Calculated properties

tungsten disulfide, freestanding sheet
functional: Stillinger-Weber (force field)
remark: without LO-TO splitting
highest phonon wavenumber at q = 0 (without LO–TO splitting): 486 1/cm

tungsten trioxide (Pm-3m), -1.5% strain along [110], no Poisson relaxation
functional: PBE
remark: without LO-TO splitting
highest phonon wavenumber at q = 0 (without LO–TO splitting): 606 1/cm

Sn₂HgSeTe₂ (P3m1)
functional: PBE
remark: without LO-TO splitting
highest phonon wavenumber at q = 0 (without LO–TO splitting): 123 1/cm

W₄C₃Si₅ (Cm)
functional: PET-MAD-S 1.6 (machine-learned potential)
remark: without LO-TO splitting
highest phonon wavenumber at q = 0 (without LO–TO splitting): 776 1/cm

Ti₄C₃N (Pm-3m)
functional: PBEsol
remark: without LO-TO splitting
highest phonon wavenumber at q = 0 (without LO–TO splitting): 606 1/cm

Nb2CSi (R-3m)
functional: PET-OMat-S (machine-learned potential)
remark: without LO-TO splitting
highest phonon wavenumber at q = 0 (without LO–TO splitting): 621 1/cm

SnSi₃ (P3m1)
functional: PET-MAD-S 1.6 (machine-learned potential)
remark: without LO-TO splitting
highest phonon wavenumber at q = 0 (without LO–TO splitting): 468 1/cm

Ti₁₂Cd₂TlSn (P-6m2)
functional: PBEsol
remark: without LO-TO splitting
highest phonon wavenumber at q = 0 (without LO–TO splitting): 259 1/cm

AlB2-type scandium diboride (P6/mmm), -0.5% uniaxial deformation along [1-100]
functional: MACE-MPA-0 (machine-learned potential)
remark: without LO-TO splitting
highest phonon wavenumber at q = 0 (without LO–TO splitting): 742 1/cm

PtNi₃SiGe₃ (Pm)
functional: PET-OMat-S (machine-learned potential)
remark: without LO-TO splitting
highest phonon wavenumber at q = 0 (without LO–TO splitting): 315 1/cm

InGaN₂ (P3m1)
functional: r2SCAN
remark: without LO-TO splitting
highest phonon wavenumber at q = 0 (without LO–TO splitting): 661 1/cm

SrPb₃S₂Se₂ (R-3m)
functional: PET-OMAD-S (machine-learned potential)
remark: without LO-TO splitting
highest phonon wavenumber at q = 0 (without LO–TO splitting): 212 1/cm

Ag₂AuSn (F-43m)
functional: PET-MAD-S 1.6 (machine-learned potential)
remark: without LO-TO splitting
highest phonon wavenumber at q = 0 (without LO–TO splitting): 114 1/cm

potassium aurate (Cmcm)
functional: PBEsol
remark: doubtful; without LO-TO splitting
highest phonon wavenumber at q = 0 (without LO–TO splitting): 605 1/cm

Nb₃Ir (Pm-3n)
functional: PET-MAD-S 1.6 (machine-learned potential)
remark: without LO-TO splitting
highest phonon wavenumber at q = 0 (without LO–TO splitting): 275 1/cm

Mg₂ZnO₃ (P-3m1), ε_biax = +1% in the (0001) plane
functional: PET-OMat-S (machine-learned potential)
remark: without LO-TO splitting
highest phonon wavenumber at q = 0 (without LO–TO splitting): 585 1/cm